Calculated properties

- trigonal MoTi3HfS10 in #156, lattice parameters set to HfTi3MoSe10 values: MS-B86bl density of states within about 0.4 eV of the Fermi level 0.305 states/eV per atom
- orthorhombic AlPdLa in #62, lattice parameters set to GdPdAl values: DFT-r2SCAN density of states within about 0.4 eV of the Fermi level 0.415 states/eV per atom